Computed values

hybrid DFT (HSE06) run on tetragonal ordered AgGa2.5Al0.5 in #139 (remark: doubtful: it includes the strain energy of another functional's geometry) finished: heat of formation = 0.1 eV atom⁻¹
DFT (PBEsol) run on tetragonal ordered Hf0.5Zr0.5TaGe in #107, +1% strain along the [110] axis, no transverse cell relaxation finished: electronic DOS in a window of about ±0.2 eV centered on the Fermi energy = 0.463 states/eV per atom, total energy per atom referenced to zero strain = 2.013 meV per atom, axial stress under uniaxial loading (tensile positive) = 3.430 GPa